Simulation summary

According to DFT (LDA), tetragonal TiAlCo2 [P4/mmm, No. 123] has a net moment of 0.1 μB/atom. As measured, TiAlCo2 (L2_1, Fm-3m) has a saturation moment per atom of 0.177 μB.
At the r2SCAN0 level, tetragonal AuGaTe2 [I-42d, No. 122] (+3.6% [110] uniaxial strain) shows an energy relative to the unstrained cell of 7.444 meV/atom and a uniaxial stress, positive in tension of 2.198 GPa.
According to DFT (r2SCAN), orthorhombic AlInSbBi [Pmm2, No. 25] (-0.8% equibiaxial strain in (010)) has a computed band gap of 0.0 eV.
At the r2SCAN-L level, cubic Ba4N3F [Pm-3m, No. 221] shows a density of states within about 0.2 eV of the Fermi level of 1.444 states/eV per atom.
At the r2SCAN+rVV10 level, monoclinic TlNbOBr4 [C2, No. 5] (sheared by +5.4% between the [010] and [100] axes) shows a lowest optical phonon at the zone centre (negative if imaginary) of 30.09 cm⁻¹.
At the r2SCAN+D3(BJ) level, monoclinic ordered MgAl0.5Ga0.5AsO [Pc, No. 7] (remark: doubtful: it includes the strain energy of another functional's geometry) shows an energy of mixing from MgGaAsO and MgAlAsO in the Pca21 structure of 0.675 meV/atom.
According to SCAN, tetragonal MoCu [P4/mmm, No. 123] (fixed MoIr cell) has a density of states within about 0.2 eV of the Fermi level of 0.823 states/eV per atom and a mean Fermi velocity of 4.768 10⁵ m/s.
According to hybrid DFT (HSE06), cubic Tl3NbSe4 [I-43m, No. 217] has a computed band gap of 2.9 eV.
According to DFT (r2SCAN), tetragonal Sc3RuCu2 [P4/mmm, No. 123] has a resistivity from phonons at 300 K (in the basal plane) of 16.66 μΩ cm, a resistivity from phonons at 300 K (along c) of 11.89 μΩ cm, an electron-phonon coupling constant λ of 0.331 and an electrons' mean free path at 300 K of 7.144 nm.
At the DFT (r2SCAN) level, monoclinic Ag2HfCl2Br4 [C2/m, No. 12] shows a volume of 29 Å³/atom.
At the DFT (r2SCAN) level, Pb4Zn2S3Se3 [C2/m] shows an energy of formation of -0.6 eV/atom.
At the PBEsol+D3 level, rhombohedral ZnIn2SnO6 [R3, No. 146] shows an elastic constant C13 of 104.0 GPa, an elastic constant C33 of 205.3 GPa, an elastic constant C44 of 54.70 GPa, a Poisson's ratio (Hill average) of 0.332, a longitudinal speed of sound in a polycrystal of 5.892 km/s and a transverse speed of sound in a polycrystal of 2.958 km/s.